Computed values

P1 Se2 Y3 in No. 164; r2SCAN; formation enthalpy: -2.1 eV per atom
C2 Ca1 N2 S1 Se1 in No. 2; HSE06; ρ: 2.539 g/cm^3; ⟨dNN⟩: 1.515 Å; lattice parameter along the a axis: 6.183 Å; b: 6.239 Å; lattice constant c: 7.832 Å; mean nearest-neighbour distance of S: 1.617 Å